DFT results

β-Si3N4(0001) with 6.0 OH and 6.0 NH per nm², carrying the product of Ru(chd)(CO)3 → Ru(chd)(CO)2* + CO, H2 adsorbed, 1.50 nm² cell by ωB97M-V//r2SCAN+rVV10 (remark: not checked against measurements; the reference surface relaxed to a lower form; the slab has a lower form) => E_ads of the molecule (negative = bound) -0.09 eV
hydroxylated wurtzite ZnO(0001), with 5.6 bridging OH per nm², reaction O-H* + MoCl5 → O-MoCl4* + HCl, 1.08 nm² cell by r2SCAN+rVV10 (remark: the polar slab has an unscreened field; the saddle may be that of another motion) => d_TS(H–Cl) of the bond formed in the reaction 1.29 Å, d_TS(Mo–O) of the bond formed in the reaction 1.68 Å, d_TS(O–H) of the bond cleaved in the reaction 2.62 Å, lower bound for the imaginary normal-mode frequency of the first-order saddle point 133 cm-1
clean (111) facet of Cu, RuO4 adsorbed on a full inhibitor layer of isopropanol (bound by iPrOH → C3H7O* + ½ H2; 3.4 per nm²), less one molecule per cell,, A = 1.48 nm² per cell by rev-vdW-DF2//r2SCAN+rVV10 (remark: not checked against measurements; the inhibitors move aside, over an unknown barrier) => E_ads of the molecule (negative = bound) -2.69 eV
a-SiO2 slab with 4.1 surface OH per nm², reaction O-H* + RuCpEt(CO)2 → O-RuEt(CO)2* + CpH (RuCpEt(CO)2 = dicarbonyl(cyclopentadienyl)(ethyl)ruthenium) at a full inhibitor layer of bis(dimethylamino)dimethylsilane (bound by SiMe2(NMe2)2 + H* → SiC4H12N* + C2H7N; 2.1 per nm²), A = 1.45 nm² per cell by r2SCAN+rVV10 (remark: not checked against measurements; one patch of a glass that a learned potential made; the slab has a lower form) => final-state energy with products adsorbed, relative to reactants at infinite separation 1.52 eV